## α-quartz SiO2(10-10) with 7.6 vicinal silanols per nm², surface Si atom (bonded to 4 O; 1.3 Å below the surface's top heavy atom; one of 10 alike)
HSE06 ΔSCF on r2SCAN+rVV10 geometries results
remark: its lab check passed, but had no case like this
Si 2p3/2 core-electron binding energy (CEBE) relative to vacuum after calibration to a single measured line: 108.83 eV
ΔBE(Si 2p3/2) vs. the substrate peak: -0.01 eV

## Si(100)-(2×1) with two H atoms per dimer, one at each end, surface Si atom (bonded to 2 Si, and to O and Mo of the adsorbate; 0.1 Å above the adsorbate-free surface's top heavy atom) beside reacted MoO2Cl2 (split into Cl2HMoO (with H from the slab, on Si) and O (on Si)), adsorbed at an areal density of 0.85/nm²
r2SCAN ΔSCF on r2SCAN+rVV10 geometries results
remark: its lab check passed, but had no case like this; other products may be lower
binding energy Eb of the silicon 2p3/2 level with respect to the vacuum level of the surface without adsorbates (calibrated to one measured line): 104.98 eV
ΔBE(Si 2p3/2) vs. the substrate peak: 1.13 eV
initial-state contribution to the substrate-referenced silicon 2p3/2 binding-energy shift: 0.76 eV
Si 2p3/2 core-level shift from the substrate line (final-state part only): 0.37 eV